{"compound": "tetragonal LiMnBr₄", "space_group": "#82", "method": "r2SCAN", "magnetic moment [μB/atom]": 0.00}
{"compound": "monoclinic Cu₂NiSiO₄", "space_group": "#10", "system": "+1.6% strain applied along the [001] axis", "method": "AM05+U", "magnetic moment [μB/atom]": 0.25}